Computed values

Formula  Space group  Functional  Hole polaron level above the VBM [eV]  E_ST (hole) [eV]
Ca₉CdO₁₀  C2/m  r2SCAN  1.10  0.40